First-principles data

Task: estimate the r²SCAN, of the electrons alone, at long wavelengths result for monoclinic CuVO₃ (C2/c, #15).
Answer: RI 3.327 and double refraction 1.269